## alpha-Al2O3 [R-3c], interstitial Ni, net spin 1 μB at charge +3 and 2 μB at charge +2
HISS results
offset ΔQ of the potential energy curve minima for charge states +3 and +2: 1.45 amu^½ Å
maximum displacement of any atom between the q = +3 and q = +2 geometries: 0.13 angstrom

## cubic diamond (C), substitutional Cd atom (Cd_C), net magnetization 2 μB (q = 0), 1 μB (q = -1)
HISS results
offset ΔQ of the potential energy curve minima for charge states 0 and -1: 0.64 amu^½ Å
maximum displacement of any atom between the q = 0 and q = -1 geometries: 0.04 angstrom

## BN [F-43m], Mn on B's site, net spin 1 μB at charge +1 and 2 μB at charge 0, in a metastable form at charge 0
HISS results
remark: a lower electronic state was found
offset ΔQ of the potential energy curve minima for charge states +1 and 0: 1.05 amu^½ Å
maximum displacement of any atom between the q = +1 and q = 0 geometries: 0.11 angstrom

## Si, substitutional Cd atom (Cd_Si), net magnetization 3 μB (q = +1), 2 μB (q = 0)
HISS results
remark: the spin is unsure
offset ΔQ of the potential energy curve minima for charge states +1 and 0: 1.54 amu^½ Å
maximum displacement of any atom between the q = +1 and q = 0 geometries: 0.10 angstrom

## Hf1 O4 Zr1 [Pc], vacancy–Sc complex (V_O–Sc_Hf), at an O site coordinated by 2 Hf and 1 Zr (mean distance 2.11 Å), magnetic moment 1 μB in charge state +2 and 0 μB in charge state +1
HISS results
offset ΔQ of the potential energy curve minima for charge states +2 and +1: 2.86 amu^½ Å
maximum displacement of any atom between the q = +2 and q = +1 geometries: 0.19 angstrom

## Al1 N1, interstitial O (O_i), overall spin moment 1 μB when the defect charge is -1, 0 μB when it is -2, metastable arrangement when it is -2
HISS results
remark: one charge is never the lowest (negative U)
offset ΔQ of the potential energy curve minima for charge states -1 and -2: 3.41 amu^½ Å
maximum displacement of any atom between the q = -1 and q = -2 geometries: 0.64 angstrom

## polar orthorhombic HfO2 [Pca2_1], interstitial O (O_i), overall spin moment 0 μB when the defect charge is +2, 1 μB when it is +1, metastable arrangement when it is +1
r²SCAN results
remark: one charge is never the lowest (negative U)
offset ΔQ of the potential energy curve minima for charge states +2 and +1: 4.07 amu^½ Å
maximum displacement of any atom between the q = +2 and q = +1 geometries: 0.36 angstrom

## A-type La2O3, N incorporated on the O sublattice (N_O), net magnetization 1 μB (q = 0), 0 μB (q = -1)
DD-r2SCAN results
offset ΔQ of the potential energy curve minima for charge states 0 and -1: 2.79 amu^½ Å
maximum displacement of any atom between the q = 0 and q = -1 geometries: 0.08 angstrom